{"compound": "chlorine solute at the Σ5 (310)[001] coincidence-site-lattice symmetric tilt boundary in bcc molybdenum", "system": "one solute atom per 0.78 nm²", "method": "RPBE", "remark": "the same calculation in r2SCAN missed its lab check", "segregation energy from a substitutional site in bulk Mo (negative if bound) (most stable site) [eV]": -1.55}